trigonal Cd$_{2}$HgS$_{6}$Zn$_{3}$ (#156), +1% (10$\bar{1}$0) biaxial strain by PBEsol (remark: without LO-TO splitting) → highest phonon wavenumber at q = 0 (without LO–TO splitting) 330 cm⁻¹